Simulation summary

| crystal | method | shortest film–substrate distance [Å] | interface dipole (ID) [eV] |
|---|---|---|---|
| niobium(110) on top of yttrium oxyorthogermanate (20-1) | r²SCAN+rVV10 | 2.00 | 1.40 |
| nickel ditelluride (0001) on top of MgAl2Se4(0001) | r²SCAN+rVV10 | 3.92 | 0.23 |